Calculated properties

Q: What does LAK on r2SCAN geometries give for an O atom (bonded to 1 In, 1 Ga and 1 Zn at 1.83 to 2.23 Å) in a-InGaZnO4 (low density, 5.53 g/cc) (undefected host, quenched structure no. 3) (remark: such values missed their lab check; a learned potential made the glass)?
A: The quadrupole coupling C_Q of ¹⁷O is -3.16 MHz.